First-principles data

## beta-Si$_{3}$N$_{4}$, N$_{i}$ defect, charge 0, C1 but nearly Cs symmetry, local vibrational mode: the highest of 2, mainly a stretch of N-N
PBEsol at r2SCAN's lattice results
harmonic frequency: 1512 cm^-1

## the reaction CH3CH2CH2CH3* → CH3CH2CH2CH2* + H* on Ru(10-11)
rev-vdW-DF2 results
stretched C-H bond length in the TS geometry (bond breaking): 1.55 Å
ν$_{imag}$ of the transition state (magnitude, slab frozen): 875 cm^-1
q$_{ads}$(TS), net Bader charge: -0.12 e
zero-point vibrational energy correction to the forward reaction barrier: -0.14 eV

## SiCl2N(CH3)2 adsorbed on Si-terminated Mo3Si(110)
rev-vdW-DF2 results
nearest surface Si distance from adsorbate N: 1.98 Å
nearest surface Mo distance from adsorbate Si: 2.48 Å
shortest bond from adsorbate Si to surface Si: 2.64 Å
nearest surface Mo distance from adsorbate Cl: 2.72 Å
maximum C-N bond length within the adsorbate: 1.49 Å
N–Si bond length in the adsorbate: 1.91 Å

## a single N adatom on bare β-Mo2N(001)
r2SCAN+rVV10 results
remark: not checked against measurements; the slab's magnetism may be an artefact
adatom adsorption energy E$_{ads}$ (gas-phase atom as zero, negative if bound): -5.965 eV

## Y dopant on the Hf site at the 180° (100) domain wall in orthorhombic Pca2_1 HfO$_{2}$, with the tetragonal pattern kept and the polar layers in register, charge -1, defect at (0.5, 0, 0.5) of the non-polar parent's cell, one defect per 51 Å² of wall, wall moving with oxygen staying in its cation tetrahedron
r2SCAN on r2SCAN+rVV10 geometries results
remark: not checked against measurements; the fixed cell favours places midway through a step; depends on the cell's width; uncorrected for its images' field, which can attract the wall
barrier to the wall stepping through the defect in the more favourable direction: 0.227 eV
activation energy of the single wall step that crosses the defect, taken in the harder direction: 0.230 eV
overall energy barrier for the domain wall to pass the defect, easier direction: 0.361 eV
ΔE$_{barrier}$ for the DW to pass the defect, overall, harder direction: 0.364 eV

## bare RuAl (110) substrate, Ru atom (bonded to 7 C, and to 2 Al of the surface) of intact adsorbed tricarbonyl(1,3-cyclohexadiene)ruthenium, coverage 1.00 per nm²
r2SCAN ΔSCF on r2SCAN+rVV10 geometries results
remark: its lab check passed, but had no case like this; its calibration, in a metal, may not carry over; less sure for a transition metal in a compound
Ru 3d5/2 binding energy (referenced to the Fermi level, calibrated to one measured line): 280.28 eV

## melt-quenched amorphous InGaZnO$_{4}$ (quench rate 270 K/ps), O atom (bonded to 1 In and 2 Ga; 3.98 Å from the defect) at interstitial H (charge -1; as a hydroxyl; nearest metals Ga at 2.5 Å, Ga at 2.6 Å, Zn at 2.6 Å, In at 2.7 Å and Ga at 2.8 Å)
r²SCAN results
remark: such values missed their lab check; a learned potential made the glass; it may ionize in a larger cell; metals trap two of the electrons, and in HSE06 such forms are almost never as stable as charge +1; includes a lasting rearrangement of the glass; the sign means little, as η is near 1
¹⁷O quadrupole coupling C_Q (eQV_zz/h): -5.00 MHz
asymmetry parameter η of the electric field gradient tensor: 1

## wurtzite BeO in P63mc, interstitial Na
DD-RSH-CAM results
closest sodium–oxygen distance, charge state +1: 1.88 Å